First-principles data

[DFT (LDA)] Hf₂Zr₃TaN₆ (P3m1, No. 156): density of states within about 0.4 eV of the Fermi level = 0.293 states/eV per atom
[DFT-PBE] Mn₂AuAl (P4/mmm, No. 123): density of states within about 0.4 eV of the Fermi level = 0.531 states/eV per atom, largest spin moment on one atom = 3.390 μB
[DFT-PBE] La₄Mn₃FeSi₄ (I-42m, No. 121): density of states within about 0.4 eV of the Fermi level = 0.945 states/eV per atom, spin polarisation near the Fermi level = -40.72 %, largest spin moment on one atom = 1.776 μB
[DFT-PBEsol] Zr10AlPb6Sn (P-31m), +2.25% uniaxial strain along [11-20], other dimensions held: density of states within about 0.4 eV of the Fermi level = 0.624 states/eV per atom, energy relative to the unstrained cell = 6.642 meV/atom, uniaxial stress, positive in tension = 4.206 GPa
[DFT-r2SCAN] SnSi3 (P3m1), at 3 GPa: density of states within about 0.4 eV of the Fermi level = 0.140 states/eV per atom
[DFT-PBE] CrTaNb4N6 (P3m1), on the lattice of TiTaNb4N6: density of states within about 0.4 eV of the Fermi level = 0.291 states/eV per atom, spin polarisation near the Fermi level = 38.99 %, largest spin moment on one atom = 0.807 μB
[DFT-PBE] Na2LiNi3O6 (P-1), -4.5% biaxial strain in the (010) plane: density of states within about 0.4 eV of the Fermi level = 0.331 states/eV per atom, spin polarisation near the Fermi level = 94.45 %, largest spin moment on one atom = 0.846 μB
[GFN1-xTB (tight binding)] Mo₃VS₇Se (Cm, No. 8), +3.38% shear deformation between [001] and [010]: density of states within about 0.4 eV of the Fermi level = 0.410 states/eV per atom
[RPBE] spinel LiTi₂O₄ (Fd-3m, No. 227), +1.5% (001) biaxial strain, out-of-plane dimension fixed: density of states within about 0.4 eV of the Fermi level = 0.378 states/eV per atom, energy relative to the unstrained cell = 4.376 meV/atom, mean in-plane stress, positive in tension = 3.992 GPa
[DFT-PBE] HfTi₂Ta₃N₆ (Pmm2, No. 25), -0.75% [001] uniaxial strain: density of states within about 0.4 eV of the Fermi level = 0.418 states/eV per atom, energy relative to the unstrained cell = 0.606 meV/atom, uniaxial stress, positive in tension = -2.406 GPa
[SCAN] V₅B₂Si T2 phase: density of states within about 0.4 eV of the Fermi level = 0.428 states/eV per atom
[DFT-r2SCAN] FePt₃ (P4/mmm, No. 123): density of states within about 0.4 eV of the Fermi level = 0.709 states/eV per atom, largest spin moment on one atom = 3.535 μB [experiment: FePt3 (phase not stated): ordered moment = 3.3 μB (for Fe)]
[DFT-r2SCAN] ordered Zr₀.₅Ti₁.₅NbN₃ (P4/mmm, No. 123), +1.5% [100] uniaxial strain: density of states within about 0.4 eV of the Fermi level = 0.436 states/eV per atom, energy relative to the unstrained cell = 2.873 meV/atom, uniaxial stress, positive in tension = 5.899 GPa
[DFT-r2SCAN] TaW₃S₆Te₂ (P3m1, No. 156) (remark: doubtful): density of states within about 0.4 eV of the Fermi level = 0.219 states/eV per atom
[optB88-vdW] Al₄TiC₄ (P-3m1, No. 164): density of states within about 0.4 eV of the Fermi level = 0.145 states/eV per atom
[r2SCAN+D3(BJ)] ScB₅N₆ (P-6m2, No. 187), with the lattice vectors of AlB₅N₆: density of states within about 0.4 eV of the Fermi level = 0.075 states/eV per atom
[DFT (LDA)] CuZnCr₄O₈ (I-4m2, No. 119): density of states within about 0.4 eV of the Fermi level = 0.351 states/eV per atom, largest spin moment on one atom = 2.470 μB
[PW91] Zr₂Fe₃Ge (P6₃/mmc, No. 194): density of states within about 0.4 eV of the Fermi level = 0.653 states/eV per atom, spin polarisation near the Fermi level = -8.22 %, largest spin moment on one atom = 1.686 μB
[PBE+D3(BJ)] ordered TiS₀.₅Se₁.₅ (P-3m1, No. 164), P-3m1 site ordering, fraction of unlike pairs = 25%: density of states within about 0.4 eV of the Fermi level = 0.313 states/eV per atom, energy relative to the P3m1 order = 0.030 meV/atom
[WC] Pd₄PbSi (Pmmn, No. 59): density of states within about 0.4 eV of the Fermi level = 0.489 states/eV per atom
[DFT (LDA)] ordered Sn₀.₅Si₂.₅Ge₂C (Cm, No. 8): density of states within about 0.4 eV of the Fermi level = 0.063 states/eV per atom
[r2SCAN+D3(BJ)] HfZr₂TaSe₈ (C2/m, No. 12) (remark: doubtful): density of states within about 0.4 eV of the Fermi level = 0.249 states/eV per atom
[DFT-PBEsol] Sn₂Ge₃Si₇ (P3m1, No. 156): density of states within about 0.4 eV of the Fermi level = 0.131 states/eV per atom
[WC] NaNb₄O₅F (P4/mmm, No. 123), (001) in-plane biaxial strain of +2%: density of states within about 0.4 eV of the Fermi level = 0.250 states/eV per atom
[DFT (LDA)] ordered CoGe₁.₇₅Si₀.₂₅ (C2, No. 5), +0.75% [100] uniaxial strain: density of states within about 0.4 eV of the Fermi level = 0.437 states/eV per atom
[WC] Y₂CoAl₈ (P4/mmm, No. 123), under an applied pressure of 5 GPa: density of states within about 0.4 eV of the Fermi level = 0.311 states/eV per atom
[DFT (LDA)] CoPt₄Pd₃Si₈ (Pm, No. 6): density of states within about 0.4 eV of the Fermi level = 0.259 states/eV per atom
[DFT-PBEsol] Fe₃PtNi₈ (Pmmm, No. 47): density of states within about 0.4 eV of the Fermi level = 0.912 states/eV per atom, spin polarisation near the Fermi level = -55.61 %, largest spin moment on one atom = 2.870 μB
[DFT (LDA)] Al₂NCl (P3m1, No. 156), with the lattice vectors of Ga₂NCl (remark: doubtful): density of states within about 0.4 eV of the Fermi level = 0.099 states/eV per atom
[DFT-PBE] ordered W₀.₇₅Mo₀.₂₅Ge₀.₇₅Si₁.₂₅ (Cm, No. 8), -1.6% [001] uniaxial strain: density of states within about 0.4 eV of the Fermi level = 0.187 states/eV per atom, energy relative to the unstrained cell = 4.893 meV/atom, uniaxial stress, positive in tension = -6.784 GPa
[DFT (LDA)] ordered SnS₀.₅Se₀.₅Te (Cm, No. 8): density of states within about 0.4 eV of the Fermi level = 0.428 states/eV per atom
[BLYP] Ta₂Nb₃VN₆ (P3m1, No. 156), P3m1 site ordering, fraction of unlike pairs = 0%: density of states within about 0.4 eV of the Fermi level = 0.148 states/eV per atom